Computed values

According to LAK ΔSCF on r2SCAN geometries, an O atom (of a hydroxyl; neighbours Zn at 2.01 Å (which has 4 O), Zn at 2.10 Å (4 O), Zn at 2.19 Å (4 O); H at 0.988 Å; 0.99 Å from the defect) at interstitial H (charge -1; as a hydroxyl; nearest metals Zn at 2.4 Å, Zn at 2.5 Å, Zn at 2.6 Å, In at 3.1 Å and Ga at 3.3 Å) in amorphous InGaZnO4 of low density (5.24 g/cm³) (remark: a learned potential made the glass; metals trap two of the electrons, and in HSE06 such forms are almost never as stable as charge +1; includes a lasting rearrangement of the glass; without the cell's charged background, about 0.2 eV higher per unit of positive charge) has a core-level O 1s binding-energy shift (relative to its element's mean in the defect-free film) of 1.06 eV.